Pt3Au2 [P-3m1], Cd atom occupying an Au lattice site, 1 in 14 / DFT-LDA (remark: doubtful: it includes the strain energy of another functional's geometry) / substitution energy: -1.0 eV
Mg4YPt2 [P42/mnm], Ag atom occupying a Mg lattice site, 1 in 32 / r2SCAN+SOC (remark: doubtful: it includes the strain energy of another functional's geometry) / substitution energy: 0.3 eV
Fe2Al3Si [Fd-3m], Ga atom occupying a Si lattice site, 1 in 4 / r2SCAN+rVV10 / substitution energy: 1.0 eV
Sc4Rh2PtGa [R-3m], Al atom occupying a Ga lattice site, 1 in 4 / SG4 (remark: doubtful: it includes the strain energy of another functional's geometry) / substitution energy: 0.4 eV
Ti2In3 [P4/m], vanadium atom occupying a Ti lattice site, 1 in 12 / DFT (PBEsol) / substitution energy: 1.1 eV
B2 RuAl, Zr atom occupying an Al lattice site, 1 in 16 / HSE06 hybrid DFT / substitution energy: -0.3 eV
Sr2AgGa [P21/m], Ba substituting for Sr (next to 4 Ag and 3 Ga), 1 in 16 / SG4 (remark: doubtful: it includes the strain energy of another functional's geometry) / substitution energy: 0.1 eV
Ti5GeSi2 [Fmmm], Sn atom occupying a Si lattice site, 1 in 8 / WC (remark: doubtful: it includes the strain energy of another functional's geometry) / substitution energy: 2.0 eV
Al4Zr2C5 [R-3m], Au atom occupying a Zr lattice site, 1 in 8 / HSE06 hybrid DFT (remark: doubtful: it includes the strain energy of another functional's geometry) / substitution energy: 7.6 eV
rocksalt ZrN [Fm-3m], Re atom occupying a Zr lattice site, 1 in 16 / MACE-MPA-0 (machine-learned potential) / substitution energy: 4.2 eV
MgZn4O5 [R3m], Cl atom occupying an O lattice site (site 2 of 5), 1 in 20 / DFT (PBEsol) (remark: doubtful) / substitution energy: 2.3 eV
Pd6CuIn [P4/mmm], Pt substituting for Pd (next to 2 Cu, 2 In and 8 Pd), 1 in 24 / PET-MAD-S 1.6 (machine-learned potential) / substitution energy: -0.1 eV
TiAl3-type Pd3In, vanadium atom occupying an In lattice site, 1 in 8 / DFT (PBEsol) / substitution energy: 1.2 eV
Mg3Zn4O7 [C2], Cl atom occupying an O lattice site (site 3 of 4), 1 in 14 / DFT (PBEsol) / substitution energy: 2.8 eV
NiAs-type SnCu, Si atom occupying a Sn lattice site, 1 in 16 / PET-OMat-S (machine-learned potential) / substitution energy: 0.5 eV
Mg7In [Fm-3m], Pb atom occupying an In lattice site, 1 in 8 / DFT (PBEsol) (remark: doubtful) / substitution energy: 0.1 eV
Ca2RuAgO6 [R3], Sr atom occupying a Ca lattice site (site 1 of 2), 1 in 14 / DFT (PBEsol) (remark: doubtful: it includes the strain energy of another functional's geometry) / substitution energy: 0.1 eV
TaNb6In [Pm-3], Ge atom occupying an In lattice site, 1 in 4 / DFT (PBEsol) / substitution energy: -1.3 eV
YRh4B4 [P42/nmc], C atom occupying a B lattice site, 1 in 16 / N12 (remark: doubtful: it includes the strain energy of another functional's geometry) / substitution energy: 1.9 eV
Y2CoNiB2N2 [P-4m2], Zn atom occupying a Co lattice site, 1 in 4 / r2SCAN+rVV10 / substitution energy: 1.0 eV
V7Cr [I4/mmm], Nb atom occupying a Cr lattice site, 1 in 4 / optPBE-vdW (remark: doubtful: it includes the strain energy of another functional's geometry) / substitution energy: 0.4 eV
L12 TaCo3 [Pm-3m], Pb substituting for Ta, 1 in 8 / HSE06 hybrid DFT / substitution energy: 3.0 eV
SrAuP [P63/mmc], Ni substituting for Au, 1 in 8 / r2SCAN meta-GGA / substitution energy: 0.2 eV
La4GaSn3 [Pmm2], Pb atom occupying a Ga lattice site, 1 in 4 / PET-MAD-S 1.6 (machine-learned potential) / substitution energy: -0.2 eV
In4NAs3 [Amm2], P atom occupying an As lattice site (site 1 of 2), 1 in 12 / PET-OMat-S (machine-learned potential) / substitution energy: 0.0 eV
Hf6In5Sb [Cmmm], Tl atom occupying an In lattice site (site 2 of 3), 1 in 15 / MACE-MPA-0 (machine-learned potential) / substitution energy: 0.5 eV
La6BiSb3Te2 [P-1], Y atom occupying a La lattice site (next to 1 Bi, 3 Sb and 2 Te), 1 in 18 / MACE-MPA-0 (machine-learned potential) / substitution energy: 0.4 eV
Zr3SSe3Te2 [P3m1], Sc atom occupying a Zr lattice site (site 3 of 3), 1 in 12 / r2SCAN+D3(BJ) / substitution energy: -0.1 eV
La4Zn3Si5 [P-6m2], Cu substituting for Zn (site 1 of 2), 1 in 9 / DFT (PBEsol) / substitution energy: 0.2 eV
palmierite-type Ba3V2O8, Zr atom occupying a vanadium lattice site, 1 in 4 / r2SCAN meta-GGA (remark: doubtful) / substitution energy: 2.2 eV
Ti3VC2N2 [P4/mmm], Sn atom occupying a vanadium lattice site, 1 in 4 / optB88-vdW (remark: doubtful: it includes the strain energy of another functional's geometry) / substitution energy: 6.3 eV
CaCrF6 [R-3], Zn atom occupying a Ca lattice site, 1 in 4 / r2SCAN+rVV10 / substitution energy: 5.3 eV